First-principles data

Q: What does GGA-PBEsol give for WTiN (R3m)?
A: The density is 11.43 g/cm³, the mean distance to the nearest neighbour is 2.077 Å, the lattice constant a is 2.932 Å, the lattice constant c is 14.39 Å and the mean distance from the Ti site to its 3 nearest neighbours is 2.060 Å.

Q: What does PBEsol+D3 give for KSnP (P63/mmc)?
A: The formation energy is -0.10 eV/atom.

Task: estimate the revPBE+D3 result for BaCl2 (Fm-3m) (on the lattice of SrCl2).
Answer: Poisson's ratio (Hill average) 0.386, longitudinal speed of sound in a polycrystal 4.173 km/s, transverse speed of sound in a polycrystal 1.799 km/s and elastic Debye temperature 196.1 K

Q: What does LDA give for B1 titanium(IV) carbide?
A: The bulk modulus is 284 GPa.
Experiment gives it a bulk modulus of 242 GPa (NaCl structure, from elastic constants).

Q: What does GGA-PBEsol give for zinc-blende cadmium monosulfide (F4̄3m) (+2.4% biaxial (001) strain at constant perpendicular cell length)?
A: The hole mass (harmonic mean over directions) is 0.263 m_e and the mean in-plane stress, positive in tension is 2.812 GPa.
When unstrained CdS (wurtzite, zincblende) is measured, the hole mass is 0.8 m_e (300 K).

Task: estimate the GGA-PBEsol result for IrO2 (P42/mnm) (+1.2% biaxial strain in the (001) plane).
Answer: resistivity times mean free path, ρλ (along c) 15.91 10⁻¹⁶ Ω m², energy relative to the unstrained cell 4.386 meV/atom and mean in-plane stress, positive in tension 5.371 GPa

Q: What does TPSS give for LaCd (R3̄m)?
A: The calculated band gap is 0.00 eV.

Task: estimate the GGA-PBEsol result for YScB₄ (Pmmm).
Answer: longitudinal speed of sound in a polycrystal 9.607 km/s, transverse speed of sound in a polycrystal 6.211 km/s and elastic Debye temperature 915.9 K